Relaxed structures from a DFT study of these cases:
- a regular Si-Si bond with added F near the interface of SiO2 on Si0.75Ge0.25(001) strained to Si
- a regular Si-Si bond near the interface of SiO2 on Si0.75Ge0.25(001) strained to Si

They can include metastable forms and reference structures, such as a clean host or a free molecule. Learned potentials proposed many of the starting structures, and made any amorphous part.

A periodic cell (FGe20H6O69Si113, charge +1), relaxed in HSE06:
209
Lattice="10.8886 0 0 0 10.8886 0 0.5327 0.1803 30.2467" pbc="T T T"
O 2.807 8.212 0.169
O 8.314 2.735 0.263
Si 4.39 4.139 0.618
Si 1.649 7.116 0.588
Si 3.926 9.338 0.626
Si 1.266 1.291 0.692
Si 9.126 9.126 0.725
Si 7.236 1.589 0.751
Si 9.433 3.8 0.838
Si 7.439 7.402 0.752
Si 2.806 5.435 1.839
Si 0.069 8.219 1.938
Si 5.569 8.222 1.933
Si 2.805 0.056 1.957
Si 5.665 2.795 2.034
Si 8.309 5.553 1.955
Si 8.277 10.87 2.077
Si 0.042 2.622 2.168
Si 4.19 6.798 3.242
Si 4.192 1.434 3.296
Si 1.492 4.09 3.305
Si 1.426 9.575 3.304
Si 6.979 4.189 3.368
Si 9.689 6.827 3.361
Si 6.841 9.572 3.387
Si 9.595 1.298 3.501
Si 2.811 8.185 4.591
Ge 5.484 0.049 4.748
Si 2.865 2.784 4.696
Si 8.303 2.805 4.734
Ge 0.128 5.428 4.746
Ge 5.521 5.475 4.731
Si 8.285 8.21 4.685
Ge 0.101 10.836 4.825
Si 4.059 9.543 6.04
Ge 1.493 1.422 6.126
Ge 6.898 1.478 6.107
Si 4.179 4.107 6.139
Ge 1.525 6.853 6.116
Ge 6.938 6.875 6.131
Si 9.642 4.085 6.166
Si 9.591 9.482 6.178
Si 5.415 8.223 7.396
Si 8.298 0.091 7.46
Si 10.998 2.747 7.545
Si 5.536 2.792 7.531
Si 8.285 5.446 7.522
Si 2.868 5.468 7.533
Si 11.003 8.175 7.529
Si 2.813 10.897 7.503
Si 6.594 9.854 8.572
Si 4.134 1.436 8.833
Si 9.634 1.386 8.915
Si 1.532 4.059 8.88
Si 6.953 4.084 8.896
Si 9.748 6.707 8.868
Si 4.207 6.855 8.903
Si 1.487 9.52 8.878
F 7.457 8.691 9.562
Ge 5.447 0.115 10.279
Si 2.877 2.755 10.279
Si 8.308 2.754 10.292
Ge 5.592 5.449 10.281
Ge 11.065 5.352 10.309
Si 2.85 8.202 10.271
Ge 11.01 10.864 10.281
Si 8.624 7.828 10.546
Ge 1.56 1.349 11.687
Ge 6.92 1.412 11.704
Si 9.68 4.026 11.727
Si 4.246 4.065 11.693
Ge 1.553 6.78 11.695
Si 4.186 9.54 11.675
Si 9.7 9.483 11.729
Ge 7.001 6.696 11.828
Si 5.592 8.223 13.006
Si 8.231 10.795 12.998
Si 11.065 2.685 13.062
Si 2.947 5.413 13.084
Si 11.004 8.075 13.072
Si 2.891 10.873 13.142
Si 5.559 2.768 13.168
Si 8.377 5.329 13.191
Si 9.627 1.258 14.256
Si 1.577 4.037 14.412
Si 4.3 6.869 14.382
Si 1.475 9.412 14.364
Si 6.9 9.505 14.449
Si 9.671 6.774 14.528
Si 4.205 1.401 14.56
Si 6.988 4.071 14.567
Si 10.915 10.728 15.6
Si 8.407 2.601 15.728
Si 2.853 8.131 15.733
Ge 11.124 5.391 15.827
Si 8.284 8.189 15.819
Si 3.04 2.951 15.946
Ge 5.798 5.728 15.861
Ge 5.603 10.907 15.913
O 1.071 0.883 16.304
Si 10.101 3.603 16.987
Si 4.229 4.575 17.086
Si 1.844 6.547 17.147
Si 3.99 9.602 17.11
Si 9.437 9.724 17.102
Si 7.33 1.129 17.178
O 2.339 2.599 17.438
Si 0.828 1.994 17.458
Ge 6.958 7.162 17.53
O 3.05 5.571 17.659
O 8.384 10.859 17.659
H 3.044 10.529 17.786
O 5.059 3.944 18.327
H 9.65 3.989 18.333
O 10.025 8.925 18.398
O 6.838 1.994 18.464
O 1.125 7.183 18.453
Si 5.36 8.567 18.639
O 11.213 1.21 18.774
Si 6.346 3.388 19.12
O 7.57 4.46 19.157
O 9.613 6.402 19.212
Si 10.656 7.653 19.186
Si 8.037 6.005 19.408
O 5.949 9.861 19.469
O 4.767 7.541 19.773
Si 10.934 1.25 20.366
O 5.849 3.11 20.609
O 9.347 1.196 20.73
O 11.06 8.153 20.662
O 0.684 2.624 20.883
O 4.655 0.799 21.019
O 7.76 6.316 20.982
Si 5.649 10.421 20.968
O 0.714 10.791 20.976
O 3.263 2.984 21.236
Si 4.573 7.683 21.382
Si 4.715 2.353 21.47
O 1.599 4.983 21.636
Si 10.944 9.455 21.616
O 7.051 10.906 21.573
O 3.05 7.279 21.726
Si 8.605 0.266 21.846
Si 1.789 3.365 21.79
O 4.941 9.211 21.785
O 9.363 9.727 21.853
O 5.539 6.693 22.199
Si 7.027 6.119 22.422
Si 2.333 6.091 22.556
O 6.983 4.565 22.88
O 5.207 2.541 22.998
O 0.785 9.18 23.016
O 8.743 0.97 23.282
O 1.524 2.83 23.285
O 3.476 5.27 23.351
O 7.721 6.975 23.604
O 1.341 6.714 23.657
Si 6.198 3.51 23.837
H 1.956 3.244 24.036
Si 0.665 8.079 24.187
O 10.024 7.762 24.499
Si 8.088 1.221 24.727
O 7.203 2.571 24.674
O 5.327 4.364 24.901
Si 3.916 5.134 24.886
Si 8.587 7.24 24.944
O 7.186 10.819 25.151
O 2.735 4.233 25.543
O 1.361 8.635 25.514
O 4.049 6.586 25.564
O 9.314 1.458 25.75
O 8.724 5.84 25.76
O 7.954 8.389 25.902
O 5.438 8.843 25.947
Si 6.878 9.575 26.148
H 2.817 10.627 26.082
O 0.749 2.713 26.381
Si 4.539 7.681 26.648
Si 2.141 9.461 26.659
Si 2.021 3.592 26.838
Si 10.149 2.259 26.864
O 9.353 3.631 27.219
Si 8.961 5.207 27.227
O 3.249 8.428 27.28
O 3.103 2.649 27.571
O 6.904 10.209 27.648
O 5.284 4.175 27.658
O 1.608 4.8 27.816
O 5.393 6.857 27.762
O 1.09 9.977 27.781
O 10.166 6.048 27.942
O 5.35 1.475 27.983
O 10.348 1.212 28.093
O 7.594 5.38 28.064
Si 4.551 2.851 28.247
Si 6.013 5.471 28.325
Si 6.141 0.262 28.715
Si 0.57 5.553 28.786
Si 11.013 10.79 28.785
O 9.901 9.774 29.401
O 1.38 6.751 29.508
O 5.1 10.229 29.549
H 7.686 7.336 29.569
O 7.207 0.967 29.698
O 4.388 3.156 29.833
O 10.916 4.494 29.871
O 5.751 5.395 29.932
H 2.34 2.413 29.96
O 0.934 0.362 30.104

A periodic cell (FGe20H6O69Si113, charge +1), relaxed in HSE06:
209
Lattice="10.8886 0 0 0 10.8886 0 0.5327 0.1803 30.2467" pbc="T T T"
O 2.853 8.17 0.167
O 8.355 2.691 0.262
Si 4.432 4.108 0.619
Si 1.694 7.076 0.589
Si 3.972 9.295 0.623
Si 1.308 1.251 0.697
Si 7.277 1.544 0.749
Si 9.18 9.084 0.735
Si 9.474 3.757 0.835
Si 7.493 7.353 0.759
Si 2.85 5.399 1.843
Si 5.619 8.178 1.929
Si 2.856 0.012 1.952
Si 5.705 2.746 2.029
Si 8.354 5.499 1.963
Si 0.129 8.178 1.951
Si 8.321 10.826 2.076
Si 0.085 2.586 2.168
Si 4.245 6.753 3.242
Si 4.236 1.388 3.303
Si 1.536 4.05 3.307
Si 1.518 9.52 3.315
Si 7.032 4.112 3.371
Si 9.736 6.781 3.357
Si 6.886 9.528 3.387
Si 9.647 1.247 3.495
Si 2.912 8.144 4.631
Si 2.906 2.742 4.7
Ge 0.172 5.387 4.745
Ge 5.564 5.402 4.707
Si 8.332 8.164 4.678
Si 8.345 2.723 4.754
Ge 0.18 10.794 4.795
Ge 5.533 10.891 4.756
Ge 1.541 1.374 6.133
Ge 6.951 1.383 6.146
Si 4.221 4.062 6.143
Ge 1.58 6.807 6.106
Ge 6.989 6.784 6.093
Si 9.68 9.44 6.132
Si 4.185 9.485 6.112
Si 9.692 4.024 6.154
Si 0.143 2.7 7.549
Si 5.595 2.757 7.53
Si 2.9 5.429 7.535
Si 8.338 5.389 7.494
Si 0.159 8.122 7.502
Si 5.553 8.12 7.458
Si 2.85 10.831 7.509
Si 8.384 10.875 7.459
Si 7.213 9.247 8.64
Si 4.139 1.428 8.794
Si 9.762 6.684 8.835
Si 9.645 1.355 8.915
Si 1.54 4.044 8.88
Si 6.965 4.088 8.893
Si 4.219 6.824 8.912
Si 1.477 9.501 8.877
F 6.457 10.085 9.899
Si 8.439 8.014 10.186
Si 2.875 2.744 10.295
Si 8.295 2.749 10.284
Ge 11.057 5.349 10.289
Ge 5.578 5.431 10.287
Si 2.843 8.203 10.266
Ge 11.001 10.852 10.288
Ge 5.112 0.435 10.658
Si 9.577 9.475 11.616
Ge 1.504 1.374 11.696
Si 4.211 4.093 11.709
Si 9.637 4.067 11.713
Ge 1.505 6.809 11.685
Ge 6.971 6.845 11.675
Ge 6.885 1.562 11.83
Si 4.024 9.567 11.797
Si 10.907 8.125 13.007
Si 5.554 8.268 12.988
Si 8.183 10.815 12.97
Si 11.012 2.728 13.059
Si 8.309 5.448 13.1
Si 2.898 5.452 13.078
Si 2.758 10.927 13.232
Si 5.5 2.882 13.261
Si 9.571 1.287 14.237
Si 1.536 4.07 14.409
Si 4.262 6.909 14.365
Si 1.349 9.43 14.374
Si 6.855 9.546 14.44
Si 9.62 6.819 14.494
Si 4.149 1.445 14.593
Si 6.962 4.2 14.563
Si 10.839 10.773 15.618
Si 8.352 2.66 15.691
Si 2.793 8.168 15.701
Ge 11.067 5.428 15.802
Si 8.249 8.236 15.805
Ge 5.75 5.801 15.881
Ge 5.549 10.932 15.913
Si 2.994 2.999 15.964
O 1.022 0.922 16.292
Si 10.05 3.636 16.965
Si 4.178 4.633 17.096
Si 1.787 6.592 17.117
Si 3.934 9.621 17.104
Si 9.37 9.78 17.115
Si 7.265 1.187 17.153
O 2.284 2.64 17.446
Si 0.776 2.03 17.451
Ge 6.929 7.219 17.53
O 2.988 5.622 17.653
O 8.314 10.92 17.654
H 2.991 10.552 17.78
H 9.586 4.024 18.307
O 6.769 2.055 18.431
O 4.996 4.015 18.352
O 1.066 7.258 18.405
O 9.942 8.977 18.418
Si 5.322 8.599 18.637
O 11.165 1.241 18.765
Si 6.292 3.44 19.116
O 7.521 4.504 19.148
O 9.579 6.435 19.193
Si 10.607 7.699 19.17
Si 8.004 6.044 19.401
O 5.899 9.899 19.463
O 4.76 7.559 19.776
Si 10.906 1.272 20.36
O 5.817 3.134 20.607
O 11.037 8.178 20.646
O 9.322 1.214 20.732
O 0.661 2.644 20.877
O 4.633 0.816 21.036
O 7.75 6.338 20.982
Si 5.627 10.44 20.972
O 0.693 10.813 20.963
O 3.24 2.994 21.254
Si 4.571 7.693 21.387
Si 4.696 2.37 21.479
O 1.585 4.998 21.634
Si 10.93 9.475 21.607
O 7.035 10.916 21.567
O 3.05 7.284 21.727
Si 8.588 0.279 21.846
Si 1.763 3.379 21.793
O 4.933 9.223 21.791
O 9.351 9.743 21.855
O 5.539 6.706 22.208
Si 7.027 6.126 22.424
Si 2.331 6.098 22.556
O 6.985 4.569 22.875
O 5.205 2.552 23.002
O 0.786 9.192 22.998
O 8.73 0.98 23.283
O 1.481 2.851 23.287
O 3.469 5.269 23.349
O 7.734 6.969 23.607
O 1.344 6.727 23.657
Si 6.203 3.516 23.838
H 1.933 3.247 24.036
Si 0.675 8.098 24.177
O 10.034 7.783 24.495
Si 8.084 1.219 24.733
O 7.2 2.571 24.681
O 5.336 4.375 24.898
Si 3.915 5.127 24.883
Si 8.607 7.236 24.941
O 7.185 10.811 25.148
O 2.746 4.204 25.534
O 1.384 8.658 25.494
O 4.039 6.574 25.569
O 9.313 1.449 25.755
O 8.766 5.837 25.755
O 7.965 8.377 25.901
O 5.449 8.823 25.949
Si 6.888 9.56 26.143
H 2.855 10.627 26.096
O 0.767 2.679 26.388
Si 4.546 7.664 26.651
Si 2.164 9.461 26.655
Si 2.04 3.563 26.834
Si 10.161 2.238 26.868
O 9.378 3.62 27.218
Si 8.989 5.198 27.223
O 3.258 8.416 27.281
O 3.129 2.628 27.57
O 6.93 10.188 27.642
O 5.311 4.149 27.655
O 1.629 4.777 27.806
O 5.399 6.832 27.762
O 1.108 9.971 27.774
O 5.374 1.449 27.989
O 7.613 5.373 28.045
O 10.191 6.03 27.954
O 10.353 1.188 28.097
Si 4.577 2.827 28.246
Si 6.034 5.45 28.319
Si 6.169 0.235 28.714
Si 0.597 5.525 28.787
Si 11.032 10.77 28.787
O 9.938 9.738 29.41
O 1.415 6.715 29.514
O 5.136 10.192 29.545
H 7.746 7.291 29.575
O 7.243 0.932 29.694
O 4.418 3.133 29.833
O 10.95 4.455 29.864
O 5.787 5.365 29.929
H 2.391 2.371 29.969
O 0.96 0.342 30.103

A periodic cell (FGe20H6O69Si113, charge -1), relaxed in HSE06:
209
Lattice="10.8886 0 0 0 10.8886 0 0.5327 0.1803 30.2467" pbc="T T T"
O 2.82 8.187 0.149
O 8.326 2.705 0.246
Si 1.666 7.097 0.607
Si 3.932 9.31 0.642
Si 1.293 1.274 0.738
Si 4.41 4.119 0.651
Si 7.255 1.561 0.767
Si 9.442 3.763 0.85
Si 7.472 7.381 0.779
Si 9.162 9.109 0.769
Si 2.816 5.415 1.856
Si 5.583 8.198 1.936
Si 2.82 0.017 1.996
Si 8.328 5.513 1.968
Si 0.116 8.202 1.974
Si 5.684 2.756 2.055
Si 8.3 10.859 2.1
Si 0.042 2.59 2.197
Si 4.215 1.394 3.336
Si 1.503 4.063 3.326
Si 4.209 6.772 3.254
Si 7 4.144 3.389
Si 9.712 6.797 3.355
Si 1.452 9.56 3.378
Si 6.851 9.552 3.384
Si 9.629 1.25 3.551
Si 2.887 8.178 4.642
Si 8.29 8.173 4.645
Si 2.861 2.738 4.721
Ge 5.51 5.416 4.729
Si 8.325 2.763 4.764
Ge 0.149 5.419 4.767
Ge 5.526 10.909 4.796
Ge 10.93 10.722 4.92
Ge 1.486 1.358 6.128
Ge 1.585 6.827 6.124
Ge 6.921 6.813 6.098
Si 4.156 9.502 6.143
Ge 6.931 1.451 6.17
Si 4.177 4.059 6.155
Si 9.669 4.056 6.181
Si 9.49 9.351 6.337
F 8.424 8.319 7.411
Si 2.89 5.44 7.545
Si 8.313 5.43 7.511
Si 0.219 8.149 7.545
Si 5.547 8.199 7.518
Si 2.857 10.892 7.524
Si 8.296 0.098 7.563
Si 0.149 2.734 7.55
Si 5.547 2.773 7.552
Si 4.194 1.389 8.871
Si 9.653 1.421 8.931
Si 1.526 4.074 8.894
Si 6.967 4.089 8.894
Si 4.213 6.845 8.906
Si 9.686 6.798 8.877
Si 1.528 9.526 8.899
Si 6.928 9.567 8.89
Si 8.31 8.173 10.222
Si 2.891 2.745 10.264
Si 8.306 2.768 10.311
Ge 11.005 5.396 10.274
Ge 5.589 5.452 10.281
Si 2.871 8.207 10.293
Ge 5.52 10.909 10.273
Ge 11 10.862 10.281
Si 9.604 9.479 11.647
Ge 1.538 1.373 11.671
Ge 6.89 1.42 11.702
Si 4.23 4.078 11.682
Si 9.665 4.072 11.721
Ge 1.518 6.791 11.672
Ge 6.991 6.846 11.697
Si 4.17 9.579 11.699
Si 11.044 2.716 13.046
Si 10.945 8.114 13.005
Si 5.562 8.242 12.997
Si 8.232 10.829 12.983
Si 2.923 5.436 13.062
Si 8.34 5.441 13.099
Si 2.856 10.91 13.139
Si 5.538 2.792 13.157
Si 9.615 1.29 14.248
Si 1.421 9.438 14.32
Si 1.562 4.058 14.395
Si 4.271 6.893 14.367
Si 6.884 9.532 14.422
Si 6.979 4.141 14.495
Si 9.648 6.813 14.492
Si 4.183 1.429 14.555
Si 10.893 10.753 15.588
Si 8.376 2.654 15.684
Si 2.81 8.162 15.697
Ge 11.097 5.418 15.793
Ge 5.771 5.746 15.836
Si 8.264 8.22 15.799
Si 3.019 2.978 15.938
Ge 5.582 10.923 15.893
O 1.061 0.873 16.332
Si 10.075 3.629 16.955
Si 7.302 1.17 17.135
Si 4.203 4.608 17.07
Si 1.815 6.576 17.108
Si 3.965 9.615 17.089
Si 9.406 9.758 17.08
Si 0.802 2.021 17.44
O 2.309 2.632 17.436
Ge 6.935 7.181 17.5
O 3.026 5.61 17.644
O 8.367 10.912 17.641
H 3.039 10.535 17.802
O 5.019 3.988 18.339
H 9.64 4.007 18.311
O 6.806 2.026 18.435
O 1.094 7.215 18.422
O 9.986 8.966 18.399
Si 5.339 8.571 18.613
O 11.193 1.265 18.783
Si 6.316 3.416 19.096
O 7.543 4.482 19.158
O 9.588 6.429 19.2
Si 10.628 7.682 19.152
Si 8.008 6.034 19.381
O 5.93 9.861 19.464
O 4.758 7.55 19.77
Si 10.912 1.27 20.363
O 5.831 3.117 20.593
O 11.047 8.164 20.638
O 9.325 1.208 20.736
O 0.657 2.629 20.928
O 4.64 0.8 21.016
O 7.751 6.329 20.974
Si 5.634 10.422 20.954
O 0.69 10.804 20.967
O 3.248 2.981 21.244
Si 4.572 7.687 21.374
Si 4.707 2.356 21.456
Si 10.925 9.46 21.592
O 7.032 10.912 21.572
O 1.593 4.984 21.653
O 3.051 7.278 21.732
Si 8.588 0.266 21.839
Si 1.781 3.365 21.809
O 4.93 9.217 21.786
O 9.344 9.727 21.837
O 5.538 6.703 22.205
Si 7.028 6.125 22.411
Si 2.334 6.095 22.564
O 6.979 4.568 22.873
O 5.207 2.542 22.985
O 0.768 9.183 22.995
O 8.735 0.951 23.285
O 1.533 2.838 23.311
O 3.471 5.271 23.363
O 7.731 6.967 23.602
O 1.338 6.724 23.658
Si 6.198 3.508 23.826
H 1.972 3.255 24.057
Si 0.664 8.094 24.178
O 10.025 7.775 24.504
Si 8.086 1.212 24.731
O 7.203 2.564 24.66
O 5.328 4.354 24.895
Si 3.917 5.123 24.897
Si 8.591 7.236 24.946
O 7.18 10.813 25.159
O 2.738 4.214 25.549
O 1.377 8.663 25.487
O 4.053 6.572 25.574
O 9.316 1.456 25.745
O 8.743 5.838 25.76
O 7.949 8.384 25.898
O 5.436 8.829 25.956
H 2.841 10.625 26.106
Si 6.873 9.568 26.161
O 0.756 2.696 26.395
Si 4.539 7.667 26.664
Si 2.145 9.461 26.664
Si 10.152 2.244 26.874
Si 2.027 3.578 26.855
O 9.354 3.621 27.207
Si 8.971 5.2 27.232
O 3.239 8.41 27.276
O 3.116 2.639 27.579
O 5.289 4.165 27.657
O 6.903 10.197 27.655
O 1.613 4.794 27.816
O 5.392 6.842 27.773
O 1.078 9.97 27.765
O 10.178 6.031 27.945
O 5.36 1.462 27.985
O 7.595 5.374 28.047
O 10.34 1.189 28.09
Si 4.565 2.839 28.264
Si 6.018 5.455 28.342
Si 6.142 0.247 28.737
Si 0.576 5.533 28.808
Si 11.025 10.781 28.804
O 9.931 9.761 29.431
O 1.383 6.731 29.52
H 7.734 7.329 29.588
O 5.094 10.214 29.55
O 7.219 0.946 29.701
O 4.413 3.147 29.841
O 10.918 4.453 29.861
O 5.771 5.37 29.942
H 2.383 2.413 30.031
O 0.986 0.375 30.076

A periodic cell (FGe20H6O69Si113, net moment 1 μB), relaxed in HSE06:
209
Lattice="10.8886 0 0 0 10.8886 0 0.5327 0.1803 30.2467" pbc="T T T"
O 2.819 8.216 0.158
O 8.324 2.737 0.257
Si 4.402 4.139 0.63
Si 1.663 7.12 0.595
Si 3.938 9.337 0.633
Si 1.284 1.297 0.702
Si 9.141 9.127 0.734
Si 7.249 1.59 0.759
Si 9.44 3.8 0.846
Si 7.456 7.404 0.763
Si 2.817 5.437 1.843
Si 0.083 8.22 1.947
Si 5.581 8.223 1.938
Si 2.822 0.057 1.962
Si 5.678 2.793 2.043
Si 8.322 5.552 1.966
Si 8.289 10.869 2.082
Si 0.051 2.623 2.172
Si 4.202 6.801 3.244
Si 4.207 1.432 3.307
Si 1.505 4.089 3.308
Si 1.448 9.574 3.308
Si 6.995 4.184 3.375
Si 9.703 6.828 3.37
Si 6.854 9.571 3.394
Si 9.605 1.299 3.505
Si 2.833 8.187 4.59
Si 2.876 2.783 4.696
Si 8.313 2.802 4.736
Ge 5.529 5.471 4.729
Si 8.298 8.21 4.683
Ge 5.497 0.044 4.762
Ge 0.138 5.425 4.753
Ge 0.112 10.833 4.822
Ge 1.5 1.424 6.129
Ge 6.914 1.474 6.125
Si 4.185 4.106 6.142
Ge 1.541 6.859 6.118
Ge 6.946 6.874 6.13
Si 4.073 9.536 6.06
Si 9.647 4.079 6.172
Si 9.6 9.483 6.175
Si 5.432 8.209 7.407
Si 8.316 0.072 7.468
Si 10.999 2.744 7.546
Si 5.533 2.786 7.533
Si 8.285 5.437 7.513
Si 2.874 5.465 7.531
Si 11.004 8.17 7.519
Si 2.817 10.894 7.506
Si 6.601 9.852 8.566
Si 4.116 1.45 8.837
Si 9.716 6.735 8.846
Si 9.635 1.387 8.913
Si 1.526 4.07 8.872
Si 6.953 4.081 8.89
Si 4.207 6.854 8.901
Si 1.485 9.516 8.87
F 7.386 8.756 9.701
Ge 5.428 0.126 10.263
Si 2.859 2.763 10.281
Si 8.303 2.752 10.286
Ge 5.586 5.443 10.28
Ge 11.035 5.372 10.286
Si 2.848 8.203 10.263
Ge 11 10.854 10.279
Si 8.617 7.826 10.554
Ge 1.546 1.349 11.685
Ge 6.909 1.413 11.698
Si 9.668 4.036 11.717
Si 4.233 4.065 11.694
Ge 1.538 6.786 11.684
Si 4.177 9.546 11.67
Si 9.694 9.478 11.738
Ge 6.99 6.693 11.832
Si 5.574 8.221 12.997
Si 8.223 10.797 12.989
Si 11.047 2.689 13.05
Si 2.93 5.417 13.073
Si 10.994 8.075 13.073
Si 2.88 10.872 13.136
Si 5.546 2.764 13.162
Si 8.364 5.327 13.188
Si 9.613 1.262 14.25
Si 1.563 4.037 14.4
Si 4.282 6.873 14.374
Si 1.466 9.411 14.362
Si 6.888 9.503 14.437
Si 9.658 6.774 14.521
Si 4.193 1.399 14.553
Si 6.977 4.066 14.561
Si 10.901 10.728 15.591
Si 8.393 2.599 15.727
Si 2.841 8.131 15.735
Ge 11.112 5.389 15.82
Ge 5.782 5.727 15.849
Si 8.271 8.189 15.809
Si 3.028 2.952 15.933
Ge 5.592 10.904 15.905
O 1.056 0.872 16.313
Si 10.087 3.604 16.982
Si 4.215 4.575 17.075
Si 1.832 6.543 17.14
Si 3.982 9.601 17.11
Si 9.423 9.723 17.092
Si 7.317 1.125 17.172
Si 0.816 1.998 17.45
O 2.327 2.601 17.431
Ge 6.944 7.16 17.516
O 3.038 5.566 17.66
O 8.371 10.856 17.663
H 3.041 10.525 17.799
O 5.043 3.939 18.32
H 9.647 3.984 18.334
O 10.015 8.926 18.394
O 6.825 1.987 18.465
O 1.114 7.176 18.452
Si 5.355 8.563 18.632
O 11.212 1.227 18.781
Si 6.332 3.386 19.108
O 7.555 4.458 19.155
O 9.599 6.401 19.208
Si 10.644 7.65 19.174
Si 8.02 6.007 19.393
O 5.95 9.852 19.474
O 4.764 7.539 19.775
Si 10.925 1.25 20.366
O 5.835 3.113 20.602
O 9.338 1.191 20.729
O 11.048 8.148 20.655
O 0.669 2.617 20.912
O 4.652 0.795 21.017
O 7.75 6.314 20.974
Si 5.646 10.416 20.966
O 0.704 10.787 20.972
O 3.254 2.973 21.244
Si 4.571 7.681 21.381
Si 4.711 2.349 21.465
O 1.596 4.977 21.644
Si 10.935 9.449 21.607
O 7.044 10.903 21.581
O 3.049 7.275 21.728
Si 8.6 0.262 21.845
Si 1.784 3.358 21.804
O 4.934 9.211 21.788
O 9.356 9.722 21.852
O 5.538 6.696 22.206
Si 7.026 6.119 22.416
Si 2.333 6.088 22.559
O 6.981 4.564 22.876
O 5.21 2.536 22.993
O 0.782 9.175 23.006
O 8.746 0.966 23.281
O 1.529 2.835 23.304
O 3.476 5.268 23.354
O 7.728 6.971 23.599
O 1.341 6.713 23.659
Si 6.199 3.507 23.832
H 1.962 3.256 24.05
Si 0.667 8.082 24.184
O 10.026 7.767 24.498
Si 8.095 1.22 24.728
O 7.206 2.569 24.668
O 5.328 4.357 24.897
Si 3.921 5.134 24.889
Si 8.59 7.238 24.941
O 7.193 10.819 25.153
O 2.737 4.238 25.546
O 1.369 8.644 25.503
O 4.062 6.587 25.559
O 9.324 1.465 25.745
O 8.732 5.84 25.756
O 7.955 8.388 25.897
O 5.443 8.846 25.953
H 2.835 10.622 26.08
Si 6.884 9.577 26.154
O 0.758 2.715 26.387
Si 4.547 7.68 26.651
Si 2.148 9.461 26.656
Si 2.03 3.594 26.847
Si 10.157 2.26 26.867
O 9.359 3.633 27.213
Si 8.973 5.211 27.227
O 3.249 8.421 27.274
O 3.12 2.651 27.568
O 5.299 4.175 27.655
O 6.916 10.212 27.65
O 1.62 4.801 27.824
O 5.401 6.854 27.761
O 1.095 9.984 27.769
O 10.183 6.049 27.93
O 5.361 1.474 27.981
O 10.353 1.21 28.089
O 7.605 5.387 28.058
Si 4.566 2.851 28.252
Si 6.024 5.47 28.331
Si 6.152 0.263 28.723
Si 0.579 5.557 28.794
Si 11.026 10.793 28.789
O 9.92 9.775 29.403
O 1.389 6.755 29.51
O 5.111 10.226 29.547
H 7.704 7.337 29.578
O 7.218 0.974 29.697
O 4.404 3.159 29.833
O 10.912 4.496 29.866
O 5.764 5.391 29.933
H 2.354 2.424 29.971
O 0.963 0.373 30.091
